amorphous SiO2 surface bearing 4.1 OH groups per nm², reaction O-[C3H9Si]* + Hf(NEtMe)4 → O-Hf(NEtMe)3* + [C3H9Si]NEtMe (Hf(NEtMe)4 = tetrakis(ethylmethylamido)hafnium) at a full inhibitor layer of (dimethylamino)trimethylsilane (bound by SiMe3(NMe2) + H* → SiC3H9* + C2H7N; 2.8 per nm²), 1.45 nm² supercell
functional: rev-vdW-DF2//r2SCAN+rVV10
remark: not checked against measurements; a higher saddle may lie on the way; from a constrained structure, not a true saddle; one patch of a glass that a learned potential made; the slab has a lower form
transition-state energy (relative to the separated reactants): 2.11 eV
activation barrier (from the adsorbed state): 2.73 eV